Calculated properties

Compound, Space group, Functional, Result
Tl4BaSnTe4, R-3m, r2SCAN+rVV10, shear modulus of elasticity 12 GPa; E 31 GPa
BrCl3CsFTh, "Pnma, #62", r2SCAN+rVV10, formation energy -2.7 eV atom⁻¹